Calculated properties

## Ga2NP (P-6m2, No. 187)
r2SCAN+D3(BJ) results
formation energy: 0.4 eV/atom

## WSeTe (P-6m2, No. 187)
vdW-DF results
formation energy: -0.1 eV/atom

## BiS2 (Pa-3)
PBE+D3(BJ) results
formation energy: -0.1 eV/atom

## Pd3Au3Sb2 (R-3m, No. 166)
MACE-MPA-0 (machine-learned potential) results
formation energy: -0.2 eV/atom

## GePbC2 (R3m, No. 160)
PBEsol results
formation energy: 1.0 eV/atom

## Ag2Mn3BiO8 (R-3m, No. 166)
PBE+U results
formation energy: -1.5 eV/atom

## SrCd2S3 (Cmmm, No. 65)
PET-OMat-S (machine-learned potential) results
formation energy: -0.9 eV/atom

## Mn3PtPdNi (Pmm2, No. 25)
PBE results
remark: not the ground state
formation energy: -0.2 eV/atom

## ordered HgTe0.25Se0.25S0.5 (Cm, No. 8)
MS2 results
formation energy: -0.2 eV/atom

## RbLiSO4 (P6_3, No. 173)
AM05 results
remark: doubtful: it includes the strain energy of another functional's geometry
formation energy: -1.9 eV/atom

## LiZnVO4 (P4_122, No. 91)
PBE+U results
formation energy: -2.2 eV/atom

## Pb4SnS2Te3 (C2/m, No. 12)
PBEsol results
formation energy: -0.4 eV/atom

## CuGaF4 (Cmmm, No. 65)
LDA results
remark: doubtful: it includes the strain energy of another functional's geometry
formation energy: -2.1 eV/atom

## ordered Ta0.5Nb0.5C (Pmm2, No. 25)
PBEsol results
formation energy: -0.2 eV/atom

## ScTi6Nb (P-6m2, No. 187)
PET-OMAD-S (machine-learned potential) results
formation energy: 0.1 eV/atom

## B6N5Sb (Cm)
rev-vdW-DF2 results
formation energy: -0.7 eV/atom

## Sc2GaN3 (P3m1, No. 156), P3m1-ordered, unlike-pair fraction 17%
PBEsol results
formation energy: -1.4 eV/atom

## Sr2MgOsO6 (Fm-3m)
MACE-MPA-0 (machine-learned potential) results
formation energy: -2.4 eV/atom

## In4AlAs3Sb2 (Cm)
PET-OMat-S (machine-learned potential) results
formation energy: -0.2 eV/atom

## MnFeB2 (Pmc2_1, No. 26)
PBE results
remark: doubtful: it includes the strain energy of another functional's geometry
formation energy: -0.5 eV/atom

## Mg2Y (P6_3/mmc, No. 194)
PBEsol results
formation energy: 0.0 eV/atom

## MgZn5O6 (R3, No. 146)
SevenNet-0 (machine-learned potential) results
formation energy: -1.7 eV/atom

## HgMnSSe (R3m, No. 160)
r²SCAN results
remark: doubtful: it includes the strain energy of another functional's geometry
formation energy: -0.5 eV/atom

## Nb9Co4Ge (I4/mcm, No. 140)
PBE results
formation energy: -0.2 eV/atom